formula, space group, system, functional, remark, result
InAu2Gd, Fm-3m, "neutral Gd-on-In antisite defect, periodic cell with 32 atoms", PBEsol, -, average outward displacement of the defect's nearest neighbors -0.049 Å; displacement d_max of the most displaced host atom 0.085 Å
TiHf4S10, P-3m1, "substitutional Nb on the Ti site, substitution level 1/4", HSE06+D3(BJ), doubtful: it includes the strain energy of another functional's geometry, ΔE_sub 1.31 eV
SrPdSb, I41md, -, r2SCAN, -, a 4.537 Å; c-axis lattice parameter 15.82 Å
In4PAs3, Cm, -, SevenNet-0 (machine-learned potential), -, cell volume per atom 28.7 Å³/atom
Al2GaPAs2, P3m1, "substitutional Zn on the Ga site (next to 1 As and 3 P), substitution level 1/8", r2SCAN, -, a 3.962 Å; c-axis lattice parameter 19.43 Å; mean dopant-site bond length (CN = 4) 2.409 Å; relative variation of the volume per atom -0.063 %
MnPtPd2, P4/mmm, -, PBEsol, -, density of states within about 0.4 eV of the Fermi energy 1.003 states/eV per atom; near-E_F spin polarization 24.68 %; maximum local spin moment 3.787 μB
SnV5, Cmmm, -, OFR2, doubtful: it includes the strain energy of another functional's geometry, formation energy -0.05 eV atom⁻¹
SrPtIn, Pnma, -, r2SCAN-L, doubtful: it includes the strain energy of another functional's geometry, formation energy -0.84 eV atom⁻¹
Y2Se2Te, Immm, "(010) surface, d_slab = 8.4 Å", PBEsol, -, "computed direct gap E_g,dir 1.626 eV"
Al2MgGeN4, I-42m, -, PET-OMat-S (machine-learned potential), -, elastic constant C44 152.1 GPa; Poisson's ratio from the Hill-averaged bulk and shear moduli 0.250; longitudinal acoustic velocity (polycrystalline average) 8.965 km s⁻¹; isotropic aggregate V_S 5.174 km s⁻¹; Θ_D (elastic) 761.6 K
MoVNb2, F-43m, "neutral vanadium vacancy, 32-atom supercell, referenced to the pure elements", HSE06, doubtful: it includes the strain energy of another functional's geometry, formation energy E_f 3.32 eV
Sc2Al3Si2, C2/m, -, BEEF-vdW, -, density of states within about 0.4 eV of the Fermi energy 0.314 states/eV per atom
PdZr2Hf, P4/mmm, "substitutional Ni on the Pd site, substitution level 1/8", r2SCAN+rVV10, -, density of states within about 0.4 eV of the Fermi energy 0.902 states/eV per atom
InRhLa, P31m, "neutral Rh-on-In antisite defect, periodic cell with 27 atoms", r2SCAN, -, density of states within about 0.4 eV of the Fermi energy 0.692 states/eV per atom
rock-salt SnTe, Fm-3m, "P substituting for Sn, 1 in 16", PBEsol, -, computed energy of the lowest unoccupied state relative to the highest occupied state 0.000 eV
SnHfSc, P4/nmm, "(100) surface, d_slab = 8.4 Å", HISS, doubtful: it includes the strain energy of another functional's geometry, surface formation energy 1.72 J m⁻²
Pd4ZrHf2Si4, C2/m, "neutral Si self-interstitial, 33-atom supercell, referenced to the pure elements", r2SCAN, -, formation energy E_f 3.17 eV
As2SO2, C2, -, PBEsol+D3(BJ), doubtful: it includes the strain energy of another functional's geometry, enthalpy of mixing ΔH_mix from the C2 end members As2O3 and As2S3 64.18 meV per atom
IrIn6Se2S, P1, -, r2SCAN, -, density of states within about 0.4 eV of the Fermi energy 0.217 states/eV per atom; polycrystalline shear modulus in the Voigt-Reuss-Hill approximation 14.30 GPa; modulus of elasticity (Hill average) 37.04 GPa; Poisson's ratio from the Hill-averaged bulk and shear moduli 0.295
CuPt6Hf, P4/mmm, "substitutional Mn on the Cu site, substitution level 1/4", PBEsol, -, ΔE_sub -0.76 eV
NiCuAl, I4mm, "(110) surface, 6.2 Å film", LDA, -, density of states within about 0.2 eV of the Fermi energy 0.427 states/eV per atom
GaAg2Ca, R-3m, "(10-10) surface, d_slab = 7.8 Å", HSE06, doubtful: it includes the strain energy of another functional's geometry, surface formation energy 0.76 J m⁻²
Sn2Ge3C, Cm, "neutral C self-interstitial, periodic cell with 30 atoms", r2SCAN, -, density of states within about 0.4 eV of the Fermi energy 0.151 states/eV per atom
In2AlAsSb2, I-4m2, "(100) surface, 8.8 Å film", HSE06, -, "computed direct gap E_g,dir 1.391 eV"